Calculated properties

- protonolysis reaction Ga(C2H5)3(g) + CH3OH(g) → Ga(C2H5)2(CH3O)(g) + C2H6(g): PW6B95-D3(BJ)//ωB97X-D3(BJ) (remark: the same calculation in ωB97M-V missed its lab check on activation energies) activation enthalpy ΔH‡ at 298 K for the singlet pathway from isolated reactants 31.3 kJ/mol